First-principles data

r²SCAN+rVV10 gives PbAlBaH in P3m1, No. 156 an energy of formation of -0.56 eV per atom.